DFT results

TiN(100) (clean surface), surface Ti atom (bonded to 5 N, and to N of the adsorbate; level with the adsorbate-free surface's top heavy atom; one of 3 alike) beside intact adsorbed HfCp(NMe2)3, surface concentration Γ = 0.86 nm⁻²
functional: RPBE ΔSCF on r2SCAN+rVV10 geometries
remark: its lab check passed, but had no case like this
Ti 2p3/2 core-level shift with respect to the substrate line: 0.14 eV

bare C54-TiSi2(001), surface Ti atom (bonded to 8 Si, and to N of the adsorbate; 0.1 Å above the adsorbate-free surface's top heavy atom) beside intact adsorbed HNMe2, coverage 0.64 per nm²
functional: PBEsol ΔSCF on r2SCAN+rVV10 geometries
remark: its lab check passed, but had no case like this; the thin slab distorts; the surface is metastable, as it has a lower form
Ti 2p3/2 core-level shift with respect to the substrate line: 0.64 eV